DFT results

Task: estimate the HSE06 hybrid DFT result for Te on O's site in beta-Ga2O3 (C2/m) (charge +1, spin 1/2, on the O site with 3 Ga at a mean 1.91 Å, about Cs symmetry, nucleus: Ga with 3 O at 1.82 to 1.83 Å and 1 Te at 2.51 Å, 2.51 Å from the atom with the most spin) (remark: this charge is never the stable one).
Answer: nuclear quadrupole coupling constant (NQCC) of gallium-69 49.1 MHz, η_EFG 0.16, atomic spin population (Voronoi partitioning) 0.003 electrons, local s-channel spin population (PAW-sphere projection) -0.002 electrons, p-orbital spin population in the atom's PAW sphere -0.002 electrons and d-orbital spin population in the atom's PAW sphere 0.001 electrons

Task: estimate the DD-PBE0 on HSE06 geometries result for an Os-on-Ga substitution in wurtzite gallium nitride (P6_3mc) (charge +2, spin 1/2, about Cs symmetry, nucleus: Ga with 4 N at 1.91 to 2.06 Å, 3.17 Å from the atom with the most spin, mean of 2 alike).
Answer: nuclear quadrupole coupling constant (NQCC) of gallium-69 36.5 MHz and atomic spin population (Voronoi partitioning) 0.012 electrons